Calculated properties

NiCo₂Ir₂ZnGa₂ [P4mm, #99] was studied in BEEF-vdW, where its volume equals 12.9 Å³ per atom.